Simulation summary

Crystal  Symmetry  Functional  Average volume per atom [Å³/atom]
ScBN2  Aem2, orthorhombic  r2SCAN+rVV10  9.7